Calculations on an ultrathin sheet of C with DFT (PBEsol) yield a mean 2D Young's modulus of 345.4 N/m.
Calculations on Sr<sub>3</sub>CaPtO<sub>6</sub> (R-3c) with DFT (PBE) yield a Debye temperature (elastic) of 405.9 K.